First-principles data

Q: What does HSE give for V_O defect in the interface region of Al₂O₃ on In₀.₅Ga₀.₅As(110) (4.2 Å into the amorphous Al2O3 from interface 2, the lower (110) face of In0.5Ga0.5As against Al2O3, at a site bonded to 3 Al) (remark: one site in one model; one charge is only metastable; includes a wider rearrangement of the stack; a lower structure may be missing; this method missed its lab check)?
A: The (+2/0) charge transition level above the VBM of amorphous Al₂O₃ is 4.15 eV and the thermodynamic transition level (+2/0), energy below the conduction band minimum of amorphous Al₂O₃ is 1.29 eV.